crystal & symmetry & theory & result \\
\hline
CoFeZrP$_{2}$ & I$\bar{4}$m2, #119 & r2SCAN & mean Bader charge (Zr) 1.72 e; mean Bader charge (Fe) 0.09 e; mean Bader charge (Co) -0.10 e; mean Bader charge (P) -0.85 e \\
Cu$_{3}$ZrSc$_{2}$ & P4/mmm, #123 & r2SCAN & mean Bader charge (Sc) 1.49 e; mean Bader charge (Zr) 1.24 e; mean Bader charge (Cu) -1.41 e \\
InIr$_{4}$Sr$_{2}$Sb$_{3}$ & P$\bar{4}$m2, #115 & r2SCAN & mean Bader charge (Sr) 1.42 e; mean Bader charge (Ir) -1.09 e; mean Bader charge (In) 0.60 e; mean Bader charge (Sb) 0.31 e \\
La2Ru & Pnma & r2SCAN & mean Bader charge (La) 0.94 e; mean Bader charge (Ru) -1.89 e \\
EuZn13 & Fm-3c & r2SCAN & mean Bader charge (Eu) 1.35 e; mean Bader charge (Zn) -0.10 e \\
YLa$_{2}$P$_{3}$ & I4/mmm, #139 & r2SCAN+rVV10 & mean Bader charge (La) 1.70 e; mean Bader charge (Y) 1.88 e; mean Bader charge (P) -1.76 e \\
Mn$_{3}$ZnO$_{6}$ & P2$_{1}$/c, #14 & r2SCAN+U & mean Bader charge (Zn) 1.38 e; mean Bader charge (Mn) 1.90 e; mean Bader charge (O) -1.18 e \\
Co$_{2}$WB$_{4}$ & Immm, #71 & r2SCAN & mean Bader charge (W) 1.25 e; mean Bader charge (Co) 0.26 e; mean Bader charge (B) -0.44 e \\
C$_{14}$H$_{14}$B$_{2}$CuN$_{2}$O$_{8}$S$_{4}$ & P$\bar{1}$, #2 & r2SCAN+rVV10 & mean Bader charge (N) -1.37 e; mean Bader charge (H) 0.33 e; mean Bader charge (Cu) 0.73 e; mean Bader charge (B) 2.32 e; mean Bader charge (C) 0.28 e; mean Bader charge (O) -1.32 e \\
BiAgMg$_{2}$ & P4/mmm, #123 & r2SCAN & mean Bader charge (Mg) 1.51 e; mean Bader charge (Ag) -1.93 e; mean Bader charge (Bi) -1.10 e \\
YKB$_{12}$ & Fm$\bar{3}$m, #225 & r2SCAN & mean Bader charge (K) 0.78 e; mean Bader charge (Y) 2.12 e; mean Bader charge (B) -0.24 e \\
PdLi$_{2}$P$_{2}$O$_{7}$ & Imma, #74 & r2SCAN & mean Bader charge (Li) 0.91 e; mean Bader charge (Pd) 0.95 e; mean Bader charge (P) 3.87 e; mean Bader charge (O) -1.50 e \\
Ru$_{2}$TaSc & P4/mmm, #123 & r2SCAN & mean Bader charge (Sc) 1.54 e; mean Bader charge (Ta) 1.15 e; mean Bader charge (Ru) -1.35 e \\
Bi$_{2}$IrMg$_{8}$ & C2/m, #12 & r2SCAN & mean Bader charge (Mg) 1.22 e; mean Bader charge (Ir) -5.06 e; mean Bader charge (Bi) -2.37 e \\
Zn$_{3}$Au$_{4}$AgSr$_{2}$ & P$\bar{4}$m2, #115 & r2SCAN & mean Bader charge (Sr) 1.47 e; mean Bader charge (Ag) -0.14 e; mean Bader charge (Au) -0.92 e; mean Bader charge (Zn) 0.30 e \\
CdHg$_{2}$Rb$_{2}$Se$_{4}$ & C2/m, #12 & r2SCAN+rVV10 & mean Bader charge (Rb) 0.80 e; mean Bader charge (Hg) 0.36 e; mean Bader charge (Cd) 0.86 e; mean Bader charge (Se) -0.80 e \\